Cd2Zn2Se3Te in C2, biaxially strained by -0.5% in the (001) plane / r2SCAN / calculated energy band gap: 1.29 eV
GeC in R3m, at the lattice parameters of SiC / HSE06 / calculated energy band gap: 2.94 eV
MnAgGa2Te4 in I-42m / PBEsol+DMFT / calculated energy band gap: 0.00 eV
full-Heusler VFe2Al, biaxially strained by +1% in the (001) plane, cell otherwise fixed / SCAN / calculated energy band gap: 0.30 eV
Ba3Mn2S6 in I4/mmm, AFM, alternating (100) planes / HSE06 / calculated energy band gap: 0.00 eV
TiCoSi in Pnma, biaxially strained by -1.6% in the (001) plane / PBEsol / calculated energy band gap: 0.00 eV
Sr2MoCdO6 in Fm-3m, at the lattice parameters of Sr2UCdO6 / M06-HF / calculated energy band gap: 10.31 eV
Y4Ag4Se3STe4 in Pm, strained +5.4% in shear between [001] and [010] / MN12-SX / calculated energy band gap: 2.19 eV